Computed values

B2 CaCd (space group Pm-3m); DFT (r2SCAN); spectral bandwidth of optical hyperbolicity: 0.00 eV; chroma C*: 12; lightness index L*: 75.2; a*: -10; color coordinate b*: -7; minimum ħω_p over polarizations: 6.48 eV
Y3Rh7P4 (space group C2/m); DFT (r2SCAN); shear modulus μ: 80 GPa; E: 207 GPa
FeVSbO6 (space group P42nm); HSE06, on the structure from r2SCAN+U, of the electrons alone, at long wavelengths; n_max − n_min: 0.119; refr. index: 2.336
GaAl2Te3 (space group C2/m); DFT (r2SCAN); volume per atom: 32.8 Å3/atom
zinc-blende BePo (space group F-43m), temperature: 300; Boltzmann equation in PET-MAD, on a structure that the potential relaxed and DFT didn't; average lattice thermal conductivity at 300 K from the Boltzmann transport equation with a machine-learned potential: 51.40 W/m·K; κ_L along the highest-κ_L direction (BTE, MLIP, 300 K): 51.40 W/m·K; Boltzmann-transport lattice thermal conductivity κ_l along the poorest-conducting direction at 300 K from a machine-learned force field: 51.40 W/m·K; max/min LTC anisotropy at 300 K (MLIP-BTE): 1.00; isotropic average of κ_l at 300 K in the absence of isotopic disorder (MLFF-based Boltzmann transport calculation): 51.40 W/m·K; MLIP-BTE average phonon linewidth normalized by frequency at 300 K: 0.54 %
RbAlF4 (space group Pmmn); Slack's formula on r2SCAN's elastic constants; lattice thermal conductivity at 300 K from the Slack model: 3.6 W/m·K
Fe2CoCu (space group I4/mmm); DFT (r2SCAN); formation energy from the elements: 0.02 eV/atom
CaTeO4 (space group Pbcn); hybrid DFT (HSE06); magnetic moment per atom: 0.00 μB/atom
(001) AgAl3As2Te2 surface (space group P-4m2); r2SCAN+rVV10 (remark: may be polar); surface energy σ: 0.98 J/m2
Hf2Zr2C3O (space group R-3m); DFT (r2SCAN); ρλ: 14.7 10⁻¹⁶ Ω m²; ρλ along the best axis: 12.1 10⁻¹⁶ Ω m²; ρ_0λ along the worst transport axis: 16.5 10⁻¹⁶ Ω m²; transport spin polarisation P_t (negative for minority spin): 0.00 %
(001) Sr3Ag6Cd5 surface (space group Immm); DFT (r2SCAN); work function Φ: 2.97 eV
MgHf3N4 (space group Pm-3m); the Boltzmann equation for a metal (r2SCAN, scaled by Ziman's formula, with PBEsol's spin-orbit correction); phonon contribution to the electrical resistivity at 77 K (Ziman formula): 2.01 μΩ·cm